[PET-OMat-S (machine-learned potential)] Cu2HgGeS2Te2 in Fmm2, +1.6% biaxial strain in the (010) plane: lowest optical phonon at the zone centre (negative if imaginary) = 17.98 cm⁻¹